crystal, system, method, remark, relative energy (wurtzite phase = 0) [meV per formula unit]
layered hexagonal (held flat) Al0.75Sc0.25N with Mg on 8.33% of the cation sites and Ti on 8.33% of the cation sites, "stress-free, one quasi-random Al28Sc12Ti4Mg4N48 cell", r2SCAN, not checked against measurements, 55.0
Ga-doped zinc-blende ZnO (4.17% of cation sites) with 2.08% compensating cation vacancies, "zero pressure, one Zn45Ga2O48 SQS", r2SCAN, not checked against measurements, 19.2
"sphalerite-type AlN with Mg and W occupying 37.5% and 12.5% of the cation sublattice, respectively", "zero pressure, one Al24Mg18W6N48 SQS", r2SCAN, not checked against measurements, 1.6
"Be+Si co-substituted rocksalt AlN (cation-site fractions: 16.7% Be, 16.7% Si)", "zero pressure, one Al32Be8Si8N48 SQS", PBEsol, the same calculation in r2SCAN+rVV10 missed its lab check, 354.1
"AlN in the flat-layer P6_3/mmc-type hexagonal structure (planarity imposed), with Sr on 4.17% and Hf on 4.17% of cation sites", "zero pressure, one Al44Sr2Hf2N48 SQS", PBEsol, not checked against measurements, 196.4
Ga-doped zinc-blende Zn0.67Mg0.33O (4.17% of cation sites) with 2.08% compensating cation vacancies, "zero pressure, one Zn29Mg16Ga2O48 SQS", r2SCAN, not checked against measurements, 35.5
zinc blende GaN with As on 4.17% of the anion sites, "stress-free, Ga48N46As2 cell", PBEsol, not checked against measurements, 13.7
zinc blende ZnO with Li on 8.33% of the cation sites and Al on 8.33% of the cation sites, "stress-free, one quasi-random Zn40Li4Al4O48 cell", r2SCAN, not checked against measurements, -1.5
"sphalerite-type AlN with Zn and Ge occupying 4.17% and 4.17% of the cation sublattice, respectively", "zero pressure, one Al44Zn2Ge2N48 SQS", LDA, not checked against measurements, 46.9
"AlN in the flat-layer P6_3/mmc-type hexagonal structure (planarity imposed), with Be on 4.17% and Si on 4.17% of cation sites", "zero pressure, one Al44Be2Si2N48 SQS", r²SCAN+rVV10, not checked against measurements, 240.0
"zincblende Al0.67Sc0.33N containing substitutional Zn (8.33 at.%, cation basis) and O (8.33 at.%, anion basis)", "zero pressure, one Al28Sc16Zn4N44O4 SQS", HSE06 on r²SCAN+rVV10 geometries, not checked against measurements, 109.3
"Be+Ge co-substituted rocksalt GaN (cation-site fractions: 12.5% Be, 12.5% Ge)", "zero pressure, one Ga36Be6Ge6N48 SQS", HSE06 on r²SCAN+rVV10 geometries, the same calculation in r2SCAN+rVV10 missed its lab check, 912.4